Simulation summary

According to GGA-PBEsol, the Na2Li4InSb (10-10) surface in R-3m (6.9 Å film) has a WF of 3.13 eV.
According to RPBE, Sr2LaIn in Fm-3m has a formation energy per atom of -0.05 eV atom⁻¹.
At the PBE0 level, an antimony atom occupying a zirconium lattice site (SbZr) in ZrSiO4 in Imm2 (under -1.5% of biaxial strain in the (110) plane (on the ordered crystal's own axes), 25% Sb) shows a calculated gap between the highest occupied and lowest unoccupied levels of 2.764 eV, a total magnetization of the cell of 1 μB and a maximum local spin moment of 0.209 μB.
At the GGA-PBE level, a neutral antimony vacancy (VSb) in ordered In0.5Al0.5As0.5Sb0.5 in Pmm2 (32-atom cell) shows an average outward breathing displacement of the defect's nearest neighbours of -0.251 Å and a maximum change in position of a host atom of 0.647 Å.
According to GGA-PBE, Sn2Pb3Si3 in P3m1 has a unit cell dimension a of 4.415 Å, a c lattice constant of 15.21 Å, a density of 6.099 g/cm^3, a nearest-neighbor distance averaged over all atoms of 2.688 Å and a minimum nearest-neighbour distance of 2.605 Å.
According to GGA-PBEsol, the L12 PtAu3 (111) surface (7.0 Å film) has a WF of 5.57 eV.
At the GGA-PBEsol level, the NiAs-type NiBi (11-20) surface (4.1 Å film) shows a WF of 3.89 eV.
At the GGA-PBEsol level, SiGe in Imm2 shows a unit cell dimension a of 3.919 Å, a unit-cell parameter b of 12.92 Å, a c lattice constant of 6.765 Å, a density of 3.905 g/cm^3, a nearest-neighbor distance averaged over all atoms of 2.376 Å and a minimum interatomic distance excluding H atoms of 2.351 Å.
According to GGA-PBE, Bi substituting for Se in Cu2AlGaSe4 in I-4 (1 in 16) has a unit cell dimension a of 5.678 Å, a c lattice constant of 11.37 Å, an average distance from the dopant site to its 4 nearest neighbors of 2.661 Å and a volume change per atom of 2.155 %.
According to LDA, ordered In0.25Ga0.75Sb0.25P0.75 in R3m has a formation energy per atom of -0.23 eV atom⁻¹.
At the PBE+D3(BJ) level, RhAsI in P3m1 shows an average volume per atom of 21.9 Å^3/atom.
At the MS2 level, the (110) surface of SnGe in F-43m (10.8 Å film, hydrogen-capped) shows a VBM depth below vacuum of 4.61 eV.
According to rev-vdW-DF2, ordered W0.5Mo0.5SSe in P3m1 has a unit cell dimension a of 3.234 Å and a c lattice constant of 12.73 Å.
At the GGA-PBE level, a neutral lanthanum-on-aluminum antisite defect (LaAl) in LaAlO3 in I4/mcm (40-atom cell) shows an average outward breathing displacement of the defect's nearest neighbours of 0.258 Å and a maximum change in position of a host atom of 0.442 Å.
According to HSE06, a freestanding sheet of MoSTe in R3m (2 layers) has a calculated direct gap Eg,dir of 0.692 eV.
According to r²SCAN, the TaW (100) surface in Cmmm (8.0 Å film) has a WF of 3.96 eV.